| Formula | Space group | Method | Mean electron mass [electron masses] |
|---|---|---|---|
| Sc₂AsSbO₈ | Cmmm | DFT-PBEsol | 0.33 |